Computed values

Task: estimate the PBEsol on rescaled r2SCAN geometries result for a free-standing 0.65 nm thick (0001) film of Os (space group P63/mmc) (3 atomic layers, with 7.7 N atoms/nm² adsorbed in an ordered layer on the top face, 300 K, current along [11-20]) (remark: not checked against measurements).
Answer: ballistic conductance per width (Fermi level shifted by -0.2 eV) 8.67 G₀/nm, ballistic conductance per width (Fermi level shifted by -0.1 eV) 9.53 G₀/nm, ballistic conductance per width (Fermi level shifted by +0.1 eV) 9.52 G₀/nm and ballistic conductance per width (Fermi level shifted by +0.2 eV) 9.11 G₀/nm

Task: estimate the RPBE on rescaled r2SCAN geometries result for a freestanding 1.2-nm-thick (10-10)-oriented thin film of Al3Ir (space group P63/mmc, hexagonal) (10 atomic layers, both faces Al-terminated, 300 K, current along [0001]) (remark: not checked against measurements; partly reconstructed from the ideal cut).
Answer: ballistic conductance per width (Fermi level shifted by -0.2 eV) 3.11 G₀/nm, ballistic conductance per width (Fermi level shifted by -0.1 eV) 2.70 G₀/nm, ballistic conductance per width (Fermi level shifted by +0.1 eV) 3.45 G₀/nm and ballistic conductance per width (Fermi level shifted by +0.2 eV) 3.62 G₀/nm